Calculated properties

| Crystal | Space group | Case | Theory | Remark | Result |
|---|---|---|---|---|---|
| Mo | Im-3m | ordered alloy with Pd on 1 of 16 Mo sites, neutral Mo15Pd cell of symmetry Pm-3m, in tension along [100], other stresses relaxed | DFT-PBEsol | - | true tensile stress (at 12.5% tensile strain) 21.6 GPa; true tensile stress (at 15% tensile strain) 19.9 GPa |
| ZnS | F-43m | in tension along [100], other stresses relaxed | DFT-PBEsol | - | true tensile stress (at 1% tensile strain) 0.59 GPa; true tensile stress (at 2.5% tensile strain) 1.54 GPa; true tensile stress (at 5% tensile strain) 3.24 GPa; true tensile stress (at 7.5% tensile strain) 5.07 GPa; true tensile stress (at 10% tensile strain) 7.00 GPa; true tensile stress (at 12.5% tensile strain) 9.03 GPa |
| Cu | Fm3̄m, cubic | ordered alloy formed by replacing 1 out of every 16 Cu atoms with P, neutral Cu₁₅P cell of space group Im-3m, uniaxial tension along [110], other stress components relaxed | DFT-r2SCAN | - | true tensile stress (at 1% tensile strain) 1.26 GPa; true tensile stress (at 2.5% tensile strain) 2.76 GPa; true tensile stress (at 5% tensile strain) 4.24 GPa; true tensile stress (at 6.2% tensile strain) 4.53 GPa; true tensile stress (at 7.5% tensile strain) 4.56 GPa; true tensile stress (at 8.8% tensile strain) 4.46 GPa |
| Ru | P63/mmc | ordered alloy with Pb on 1 of 16 Ru sites, neutral Ru15Pb cell of symmetry P-6m2, in tension along [0001], other stresses relaxed | DFT-PBEsol | - | true tensile stress (at 15% tensile strain) 31.2 GPa; true tensile stress (at 17.5% tensile strain) 30.0 GPa |
| Al3 Ni1 | Pnma, orthorhombic | D0_11 (Fe3C-type), axes ordered c < a < b, [001] tensile loading, lateral stresses relaxed to zero | DFT-r2SCAN | - | true tensile stress (at 1% tensile strain) 1.52 GPa; true tensile stress (at 2.5% tensile strain) 3.60 GPa; true tensile stress (at 5% tensile strain) 6.61 GPa; true tensile stress (at 7.5% tensile strain) 9.22 GPa; true tensile stress (at 10% tensile strain) 10.3 GPa; true tensile stress (at 12.5% tensile strain) 11.0 GPa |
| ZnSe | F-43m | in tension along [111], other stresses relaxed | DFT-PBEsol | - | true tensile stress (at 13.8% tensile strain) 10.6 GPa; true tensile stress (at 15% tensile strain) 10.6 GPa; true tensile stress (at 16.2% tensile strain) 10.4 GPa; true tensile stress (at 17.5% tensile strain) 9.86 GPa |
| Cd1 S1 | F4̄3m, cubic | tensile loading in the [111] direction, uniaxial stress state | DFT-r2SCAN | - | true tensile stress (at 15% tensile strain) 10.4 GPa; true tensile stress (at 16.7% tensile strain) 10.7 GPa; true tensile stress (at 17.5% tensile strain) 10.6 GPa; true tensile stress (at 18.1% tensile strain) 10.5 GPa; true tensile stress (at 18.8% tensile strain) 10.2 GPa; true tensile stress (at 20% tensile strain) 9.00 GPa |
| Pd | Fm3̄m, cubic | tensile loading in the [111] direction, uniaxial stress state | RPBE | past the first instability in r2SCAN | true tensile stress (at 10% tensile strain) 12.4 GPa; true tensile stress (at 12.5% tensile strain) 14.5 GPa; true tensile stress (at 15% tensile strain) 16.2 GPa; true tensile stress (at 17.5% tensile strain) 17.4 GPa; true tensile stress (at 20% tensile strain) 18.2 GPa; true tensile stress (at 22.5% tensile strain) 18.7 GPa |
| As1 B1 | F4̄3m, cubic | tensile axis [111], superimposed isotropic tension held at 2 GPa, remaining stresses relaxed, with the hydrostatically expanded crystal as the stress and strain reference | DFT-r2SCAN | - | true tensile stress (at 1% tensile strain) 3.21 GPa; true tensile stress (at 2.5% tensile strain) 7.69 GPa; true tensile stress (at 5% tensile strain) 14.2 GPa; true tensile stress (at 7.5% tensile strain) 19.5 GPa; true tensile stress (at 10% tensile strain) 23.3 GPa; true tensile stress (at 12.5% tensile strain) 25.6 GPa |
| N1 Ta1 | P6̄2m, hexagonal | ε phase, tension parallel to [0001] under uniaxial-stress conditions | RPBE | - | true tensile stress (at 1% tensile strain) 5.41 GPa; true tensile stress (at 2.5% tensile strain) 13.0 GPa; true tensile stress (at 5% tensile strain) 24.2 GPa; true tensile stress (at 7.5% tensile strain) 33.1 GPa; true tensile stress (at 10% tensile strain) 40.4 GPa; true tensile stress (at 12.5% tensile strain) 46.3 GPa |
| O2 Sn1 | P4₂/mnm, tetragonal | rutile-type structure, uniaxial tension along [001], other stresses relaxed | RPBE | past the first instability in r2SCAN | true tensile stress (at 22.5% tensile strain) 27.1 GPa; true tensile stress (at 25% tensile strain) 27.4 GPa; true tensile stress (at 27.5% tensile strain) 27.5 GPa; true tensile stress (at 30% tensile strain) 27.3 GPa; true tensile stress (at 32.5% tensile strain) 26.9 GPa |
| Ba1 O3 Sn1 | Pm3̄m, cubic | cubic perovskite, uniaxial tensile stress along [111], all other stress components zero | RPBE | - | true tensile stress (at 1% tensile strain) 2.02 GPa; true tensile stress (at 2.5% tensile strain) 4.81 GPa; true tensile stress (at 5% tensile strain) 9.15 GPa; true tensile stress (at 7.5% tensile strain) 13.0 GPa; true tensile stress (at 10% tensile strain) 16.4 GPa |
| F2 Mg1 | P4₂/mnm, tetragonal | rutile-type structure, uniaxial tension along [110], other stresses relaxed | DFT-r2SCAN | - | true tensile stress (at 1% tensile strain) 2.01 GPa; true tensile stress (at 2.5% tensile strain) 4.76 GPa; true tensile stress (at 5% tensile strain) 8.66 GPa; true tensile stress (at 7.5% tensile strain) 11.7 GPa |
| HfN | Fm-3m | in tension along [110], other stresses relaxed | DFT-r2SCAN | - | true tensile stress (at 1% tensile strain) 3.83 GPa; true tensile stress (at 2.5% tensile strain) 9.17 GPa; true tensile stress (at 5% tensile strain) 17.2 GPa; true tensile stress (at 7.5% tensile strain) 24.3 GPa; true tensile stress (at 10% tensile strain) 30.5 GPa; true tensile stress (at 12.5% tensile strain) 35.6 GPa |
| Mo3 Si1 | Pm3̄n, cubic | structure type Cr₃Si, tensile axis ∥ [110], other σij = 0 | DFT-r2SCAN | past the first instability in r2SCAN | true tensile stress (at 20% tensile strain) 31.3 GPa; true tensile stress (at 22.5% tensile strain) 31.8 GPa; true tensile stress (at 25% tensile strain) 32.1 GPa; true tensile stress (at 27.5% tensile strain) 32.0 GPa; true tensile stress (at 30% tensile strain) 31.7 GPa; true tensile stress (at 32.5% tensile strain) 31.2 GPa |
| GaSb | F-43m | in tension along [100], other stresses relaxed | DFT-r2SCAN | - | true tensile stress (at 15% tensile strain) 9.73 GPa; true tensile stress (at 17.5% tensile strain) 11.0 GPa; true tensile stress (at 20% tensile strain) 12.0 GPa; true tensile stress (at 22.5% tensile strain) 12.7 GPa; true tensile stress (at 25% tensile strain) 13.2 GPa; true tensile stress (at 27.5% tensile strain) 13.6 GPa |
| Si3 Ti5 | P6₃/mcm, hexagonal | structure type Mn₅Si₃, tensile axis ∥ [101̄0], other σij = 0 | RPBE | - | true tensile stress (at 1% tensile strain) 2.19 GPa; true tensile stress (at 2.5% tensile strain) 5.34 GPa; true tensile stress (at 5% tensile strain) 10.1 GPa; true tensile stress (at 7.5% tensile strain) 14.3 GPa; true tensile stress (at 10% tensile strain) 17.9 GPa; true tensile stress (at 12.5% tensile strain) 20.8 GPa |
| V | Im3̄m, cubic | tensile loading in the [111] direction, uniaxial stress state | RPBE | - | true tensile stress (at 15% tensile strain) 13.2 GPa; true tensile stress (at 17.5% tensile strain) 16.3 GPa; true tensile stress (at 20% tensile strain) 19.3 GPa; true tensile stress (at 22.5% tensile strain) 21.9 GPa; true tensile stress (at 25% tensile strain) 24.3 GPa |
| W | Im3̄m, cubic | ordered alloy formed by replacing 1 out of every 16 W atoms with Ni, W₁₅Ni cell in Pm-3m, no net charge, uniaxial-stress tension in [100], other stress components zero | DFT-r2SCAN | - | true tensile stress (at 1% tensile strain) 3.62 GPa; true tensile stress (at 2.5% tensile strain) 8.60 GPa; true tensile stress (at 5% tensile strain) 15.9 GPa; true tensile stress (at 7.5% tensile strain) 21.5 GPa; true tensile stress (at 10% tensile strain) 24.7 GPa; true tensile stress (at 12.5% tensile strain) 26.1 GPa |
| Al1 N1 | F4̄3m, cubic | tensile loading in the [111] direction, uniaxial stress state | DFT-r2SCAN | - | true tensile stress (at 1% tensile strain) 4.48 GPa; true tensile stress (at 2.5% tensile strain) 11.0 GPa; true tensile stress (at 5% tensile strain) 21.3 GPa; true tensile stress (at 7.5% tensile strain) 30.2 GPa; true tensile stress (at 10% tensile strain) 37.4 GPa; true tensile stress (at 12.5% tensile strain) 42.1 GPa |
| C1 Hf1 | Fm3̄m, cubic | tensile loading in the [110] direction, uniaxial stress state | DFT-PBEsol | past the first instability in r2SCAN | true tensile stress (at 32.5% tensile strain) 58.5 GPa; true tensile stress (at 35% tensile strain) 56.3 GPa |
| Rh | Fm-3m | under a constant hydrostatic pressure of 4 GPa, in tension along [111], other stresses relaxed, stress and strain counted from the hydrostatic state | DFT-PBEsol | - | true tensile stress (at 1% tensile strain) 5.29 GPa; true tensile stress (at 2.5% tensile strain) 12.5 GPa; true tensile stress (at 5% tensile strain) 22.7 GPa; true tensile stress (at 7.5% tensile strain) 30.8 GPa |
| Cd1 Te1 | F4̄3m, cubic | uniaxial strain ⊥ (110), zero transverse strain | DFT-r2SCAN | past the first instability in r2SCAN | true tensile stress (at 18% tensile strain) 6.74 GPa; true tensile stress (at 21% tensile strain) 6.88 GPa; true tensile stress (at 24% tensile strain) 6.79 GPa; true tensile stress (at 27% tensile strain) 6.54 GPa |
| N1 Nb1 | Fm3̄m, cubic | uniaxial strain ⊥ (111), zero transverse strain | RPBE | in r2SCAN the structure is unstable, or nearly so, even before it's strained | true tensile stress (at 36% tensile strain) 68.5 GPa; true tensile stress (at 39% tensile strain) 70.9 GPa; true tensile stress (at 42% tensile strain) 72.7 GPa; true tensile stress (at 45% tensile strain) 73.9 GPa; true tensile stress (at 48% tensile strain) 74.8 GPa; true tensile stress (at 51% tensile strain) 75.2 GPa |
| Ni | Fm3̄m, cubic | tensile loading in the [211] direction, uniaxial stress state | RPBE | past the first instability in PBEsol | true tensile stress (at 10% tensile strain) 16.9 GPa; true tensile stress (at 12.5% tensile strain) 19.1 GPa; true tensile stress (at 15% tensile strain) 20.5 GPa; true tensile stress (at 17.5% tensile strain) 21.3 GPa; true tensile stress (at 20% tensile strain) 21.4 GPa; true tensile stress (at 22.5% tensile strain) 20.9 GPa |
| TiAl | P4/mmm | L10 structure, in tension along [101], other stresses relaxed | DFT-r2SCAN | run without spin, though a magnetic state lies lower at the highest stress | true tensile stress (at 1% tensile strain) 2.06 GPa; true tensile stress (at 2.5% tensile strain) 4.71 GPa; true tensile stress (at 5% tensile strain) 8.10 GPa; true tensile stress (at 7.5% tensile strain) 10.9 GPa; true tensile stress (at 10% tensile strain) 12.9 GPa; true tensile stress (at 12.5% tensile strain) 14.2 GPa |
| Al3 Sc1 | Pm3̄m, cubic | L1_2, strain applied along the (111) plane normal, no lateral relaxation | DFT-PBEsol | - | true tensile stress (at 1.2% tensile strain) 2.27 GPa; true tensile stress (at 3% tensile strain) 5.24 GPa; true tensile stress (at 6% tensile strain) 9.10 GPa; true tensile stress (at 9% tensile strain) 11.9 GPa; true tensile stress (at 12% tensile strain) 14.0 GPa; true tensile stress (at 15% tensile strain) 15.2 GPa |
| Cd1 Se1 | P6₃mc, hexagonal | wurtzite phase, under uniaxial tensile stress in the [21̄1̄0] direction | DFT-r2SCAN | - | true tensile stress (at 1% tensile strain) 0.42 GPa; true tensile stress (at 2.5% tensile strain) 1.03 GPa; true tensile stress (at 5% tensile strain) 1.95 GPa; true tensile stress (at 7.5% tensile strain) 2.76 GPa; true tensile stress (at 10% tensile strain) 3.47 GPa; true tensile stress (at 12.5% tensile strain) 4.08 GPa |
| B1 N1 | P6₃mc, hexagonal | wurtzite phase, under uniaxial tensile stress in the [21̄1̄0] direction | DFT-r2SCAN | - | true tensile stress (at 15% tensile strain) 84.4 GPa |
| Si | Fd3̄m, cubic | ordered alloy formed by replacing 1 out of every 16 Si atoms with S, Si₁₅S (R3m), uncharged cell, stretched in the [111] direction with all other strains free to relax | RPBE | the cell distorts with no load, and only one orientation of that was followed; a metastable form, as the cell has a lower one with no load | true tensile stress (at 1% tensile strain) 1.37 GPa; true tensile stress (at 2.5% tensile strain) 3.34 GPa; true tensile stress (at 5% tensile strain) 6.39 GPa; true tensile stress (at 7.5% tensile strain) 9.07 GPa |
| Se2 W1 | P6₃/mmc, hexagonal | 2H polytype, [101̄0] uniaxial tension, all other stress components zero | r2SCAN+rVV10 | - | true tensile stress (at 30% tensile strain) 23.9 GPa; true tensile stress (at 32.5% tensile strain) 22.9 GPa |
| Ge1 Te1 | R3m, rhombohedral | polar rhombohedral structure, in uniaxial strain normal to (0001), lateral lattice held | DFT-PBEsol | - | true tensile stress (at 1.2% tensile strain) 0.63 GPa; true tensile stress (at 3% tensile strain) 1.46 GPa; true tensile stress (at 6% tensile strain) 2.47 GPa; true tensile stress (at 9% tensile strain) 3.12 GPa; true tensile stress (at 12% tensile strain) 3.47 GPa; true tensile stress (at 13.5% tensile strain) 3.62 GPa |